Calculations on the (0001) facet of YBiO3 in R-3, rhombohedral (t_film = 9.8 Å) with r2SCAN yield an electron affinity of 3.32 eV.